Calculated properties

## tetragonal WPtAu (No. 129)
DFT (r2SCAN) results
N(E) within ~0.2 eV of EF: 0.423 states/eV per atom
modulus of rigidity (Hill average): 55.91 GPa
Hill-averaged Young's modulus: 154.8 GPa
elastic stiffness constant C11: 414.1 GPa
elastic stiffness constant C12: 127.5 GPa
elastic stiffness constant C13: 165.2 GPa

## BaMg4GeSi2 (P4/mmm)
WC results
N(E) within ~0.2 eV of EF: 0.187 states/eV per atom

## orthorhombic Ti2VSi3 (No. 38), biaxially strained by +1.6% in the (100) plane, cell otherwise fixed
DFT (PBEsol) results
N(E) within ~0.2 eV of EF: 0.686 states/eV per atom
E_strain: 7.151 meV/atom
⟨σ∥⟩ (tension positive): 4.953 GPa

## 1T-PtTe2, uniaxial strain ε = +0.5% along [11-20]
r2SCAN-L results
N(E) within ~0.2 eV of EF: 0.398 states/eV per atom
average Fermi velocity: 4.758 10⁵ m/s
E_strain: 0.195 meV/atom
longitudinal stress in uniaxial tension (+) or compression (−): 0.461 GPa

## orthorhombic VAu (No. 51), lattice parameters set to VPt values
DFT (PBEsol) results
N(E) within ~0.2 eV of EF: 1.005 states/eV per atom
average Fermi velocity: 2.758 10⁵ m/s

## tetragonal SrCu2SiAs (No. 107), lattice parameters set to SrPd2SiAs values
r2SCAN+rVV10 results
N(E) within ~0.2 eV of EF: 0.249 states/eV per atom

## orthorhombic MgRhCuGa (No. 47)
DFT (r2SCAN) results
N(E) within ~0.2 eV of EF: 0.439 states/eV per atom
average Fermi velocity: 5.829 10⁵ m/s
unscreened plasma energy averaged over polarisation directions: 6.276 eV
directionally averaged resistivity–mean free path product: 9.537 10⁻¹⁶ Ω m²

## Hf2TiS2Se4 (P3m1), -4.5% biaxial strain in the (0001) plane
DFT (LDA) results
N(E) within ~0.2 eV of EF: 0.208 states/eV per atom

## tetragonal InSn (No. 123), at a pressure of 1 GPa
rMS-RPBEl results
N(E) within ~0.2 eV of EF: 0.495 states/eV per atom
average Fermi velocity: 12.02 10⁵ m/s

## cubic Pt2CuIn (No. 225)
DFT (LDA) results
N(E) within ~0.2 eV of EF: 0.438 states/eV per atom
average Fermi velocity: 7.330 10⁵ m/s

## γ-SrRh2As2, uniaxial strain ε = +2.4% along [001]
DFT (PBEsol) results
N(E) within ~0.2 eV of EF: 0.557 states/eV per atom
E_strain: 1.508 meV/atom
longitudinal stress in uniaxial tension (+) or compression (−): 1.224 GPa

## tetragonal SrNiRuGe2 (No. 119), +1.5% biaxial strain parallel to (001)
DFT (r2SCAN) results
N(E) within ~0.2 eV of EF: 0.394 states/eV per atom
E_strain: 4.521 meV/atom
⟨σ∥⟩ (tension positive): 2.538 GPa

## tetragonal Mn2CdZnO4 (No. 121)
DFT (PBEsol) results
remark: not the ground state
N(E) within ~0.2 eV of EF: 0.211 states/eV per atom
spin polarization P close to the Fermi level: 85.42 %
maximum atom-resolved spin moment: 4.012 Bohr magnetons

## trigonal Mg2Y3Al (No. 164)
r2SCAN-L results
N(E) within ~0.2 eV of EF: 0.918 states/eV per atom

## RuCu3Al2 (Cmmm)
r2SCAN+rVV10 results
N(E) within ~0.2 eV of EF: 0.282 states/eV per atom

## hexagonal NiSn (No. 194)
hybrid DFT (HSE06) results
N(E) within ~0.2 eV of EF: 0.378 states/eV per atom
average Fermi velocity: 9.615 10⁵ m/s

## tetragonal Zr2MoMg (No. 123)
HISS results
N(E) within ~0.2 eV of EF: 0.682 states/eV per atom
average Fermi velocity: 3.719 10⁵ m/s

## NiSi2 (Fm-3m), +4.5% shear strain between [110] and [001]
mBEEF results
N(E) within ~0.2 eV of EF: 0.287 states/eV per atom
average Fermi velocity: 6.412 10⁵ m/s
E_strain: 4.848 meV/atom
shear stress: 2.718 GPa

## trigonal TiMo2Se6 (No. 156), biaxially strained by -1.5% in the (0001) plane, cell otherwise fixed
DFT (LDA) results
N(E) within ~0.2 eV of EF: 0.174 states/eV per atom
E_strain: 6.340 meV/atom
⟨σ∥⟩ (tension positive): -3.489 GPa

## orthorhombic ZrTiAu (No. 74)
DFT (LDA) results
N(E) within ~0.2 eV of EF: 1.369 states/eV per atom

## TiHfV2N4 (P3m1)
DFT (r2SCAN) results
N(E) within ~0.2 eV of EF: 0.544 states/eV per atom

## cubic CuPdAs (No. 216)
PBEsol+SOC results
N(E) within ~0.2 eV of EF: 0.518 states/eV per atom

## orthorhombic HfTiNb8 (No. 65)
rev-vdW-DF2 results
N(E) within ~0.2 eV of EF: 1.602 states/eV per atom

## monoclinic In2Ga (No. 12)
DFT (PBEsol) results
N(E) within ~0.2 eV of EF: 0.416 states/eV per atom